HSE06+D3 gives C14H12Cl6Si2 (P-1, No. 2) (+1.5% biaxial strain in the (001) plane, other dimensions held) (remark: doubtful) an orientationally averaged effective hole mass (harmonic average) of 4.690 m₀.
AM05 gives LiNbO3-type MgTiO3 (R3c, No. 161) (+1% biaxial strain in the (0001) plane) an orientationally averaged effective hole mass (harmonic average) of 2.031 m₀.
r²SCAN+D3(BJ) gives C6H14Cl2N2O2Zn (P-1, No. 2) (at 3 GPa) (remark: doubtful) an orientationally averaged effective hole mass (harmonic average) of 4.640 m₀.
r²SCAN+D3(BJ)-ATM gives ilmenite CdSnO3 (R-3) (remark: doubtful) an orientationally averaged effective hole mass (harmonic average) of 2.651 m₀.
optB86b-vdW gives O2 Si1 (P21/c, No. 14) (-2.25% biaxial strain in the (100) plane) an orientationally averaged effective hole mass (harmonic average) of 2.577 m₀.
HSE06+D3(BJ) predicts that C6H5FN2 (P-1, No. 2) (at 4.5 GPa) (remark: doubtful) has an orientationally averaged effective hole mass (harmonic average) of 3.941 m₀.
EV93 predicts that ordered Mg2SeI1.5Br0.5 (Cm, No. 8) has an orientationally averaged effective hole mass (harmonic average) of 0.643 m₀.
r2SCAN predicts that Ag2 S3 Si1 (P21/c, No. 14) (+3% biaxial strain in the (001) plane, other dimensions held) has an orientationally averaged effective hole mass (harmonic average) of 1.241 m₀, a strain energy of 9.302 meV/atom and a mean in-plane stress σ∥ (positive = tensile) of 1.336 GPa.
PBEsol predicts that t-LaVO4 (+1% uniaxial strain along [100]) (remark: doubtful) has an orientationally averaged effective hole mass (harmonic average) of 1.485 m₀.
r2SCAN predicts that Ca3 Hf1 O8 Sr3 (C2/m, No. 12) (-1% uniaxial strain along [001]) (remark: doubtful) has an orientationally averaged effective hole mass (harmonic average) of 1.207 m₀.
r²SCAN+rVV10 gives CrSCl (Pmmn) an orientationally averaged effective hole mass (harmonic average) of 0.859 m₀ and a largest local magnetic moment (spin contribution) of 3.039 μ_B.
r2SCAN predicts that C6H17BiN2O5 (P-1, No. 2) (remark: doubtful) has an orientationally averaged effective hole mass (harmonic average) of 7.100 m₀.